First-principles data

NiPt, (001) film, ca. 8 Å thick, outermost nickel exchanged for cobalt | HSE (remark: doubtful: the cells may be in different spin or electronic states, so their differences needn't come from the stated change) | work function Φ 5.03 eV